{"compound": "chalcopyrite AgGaSe2", "space_group": "I-42d", "system": "Re substituting for Ag, 12.5% Re", "method": "DFT-HSE06", "calculated occupied-unoccupied gap [eV]": 0.000}
{"compound": "Ga₂SbBi", "space_group": "P-4m2", "system": "P_Bi defect, 1 out of 8", "method": "DFT-HSE06", "calculated occupied-unoccupied gap [eV]": 0.000}
{"compound": "SrBi₂O₄", "space_group": "C2/m", "system": "P_O defect (site 2 of 4), 1 out of 16", "method": "DD-r2SCANH", "calculated occupied-unoccupied gap [eV]": 2.224, "total spin moment per cell [Bohr magnetons]": 1, "maximum atom-resolved spin moment [Bohr magnetons]": 0.359}
{"compound": "LiHAlPO₅", "space_group": "P-1", "system": "Sn_P defect, 1 out of 4", "method": "DD-RSH-CAM", "calculated occupied-unoccupied gap [eV]": 6.564, "total spin moment per cell [Bohr magnetons]": 1, "maximum atom-resolved spin moment [Bohr magnetons]": 0.844}
{"compound": "CsRb2IrO4", "space_group": "I-4m2", "system": "F substituting for O, 1 in 16", "method": "DFT-PBEsol", "calculated occupied-unoccupied gap [eV]": 0.000}
{"compound": "Pb₃SnSe₃Te", "space_group": "Amm2", "system": "neutral V_Se defect (next to 4 Pb and 2 Sn), supercell size: 32 atoms", "method": "DFT-PBEsol", "calculated occupied-unoccupied gap [eV]": 0.000}
{"compound": "Ga₇As₅Sb₂", "space_group": "P1", "system": "neutral Ga_As defect (site 3 of 5), supercell size: 28 atoms", "method": "optB88-vdW", "calculated occupied-unoccupied gap [eV]": 0.000}
{"compound": "Cd2Hg3ZnSe6", "space_group": "P3m1", "method": "DFT-r2SCAN", "calculated occupied-unoccupied gap [eV]": 0.083}
{"compound": "LiSr₂CuO₄", "space_group": "P4/mmm", "system": "K_Li defect, 1 out of 4", "method": "MGGAC", "calculated occupied-unoccupied gap [eV]": 0.613}
{"compound": "RhSi3As2", "space_group": "P1", "system": "Pt substituting for Rh (site 2 of 2), 1 in 6", "method": "optB86b-vdW", "calculated occupied-unoccupied gap [eV]": 0.000}
{"compound": "Mo₃GaSe₃", "space_group": "P6₃/m", "system": "Pb_Ga defect, 1 out of 4", "method": "DFT (LDA)", "calculated occupied-unoccupied gap [eV]": 0.000}
{"compound": "pyrite PtN₂", "system": "W_Pt defect, 1 out of 8", "method": "DFT-r2SCAN", "calculated occupied-unoccupied gap [eV]": 0.000}